Simulation summary

## SrTl2SnCl6 in R3, point defect Sr_Tl (q = 0) (site 2 of 2), cell size N_atoms = 30
GW (G0W0 from r2SCAN) results
theoretical E_gap (HOMO-LUMO): 2.736 eV

## Cd2Hg2STe3 in Pmm2, point defect Hg_Cd (q = 0) (next to 2 S and 2 Te), 32-atom simulation cell, with respect to the elemental phases
LDA results
remark: doubtful: it includes the strain energy of another functional's geometry
E_form: 0.60 eV

## Ta2RuNiSi2 (11-20) in R3m, 10.2 Å thin film
PBEsol results
surface formation energy: 2.63 J m⁻²

## MgScAu in P-62m, point defect Pt_Au (next to 3 Mg and 6 Sc), substituted fraction x = 1/9
r2SCAN+SOC results
N(E) within ~0.4 eV of EF: 0.740 states/eV per atom

## Zn2GeSiAs4 in I-4
PBEsol results
incompressibility: 72 GPa

## CaLaAuZn (110) in F-43m, 7.7 Å thin film
HSE06 results
remark: doubtful: it includes the strain energy of another functional's geometry
surface formation energy: 0.80 J m⁻²

## cobalt(III) chloride, point defect Va_Cl (q = 0) in a sheet, cell size N_atoms = 32
r²SCAN results
out-of-plane distance between the outermost atoms: 2.996 Å
average outward relaxation of the first-neighbor shell around the defect: 0.138 Å
largest displacement of a host atom: 0.383 Å

## Rb2LiAlH6 (110) in Fm-3m, 8.4 Å thin film
PBEsol results
surface formation energy: 0.41 J m⁻²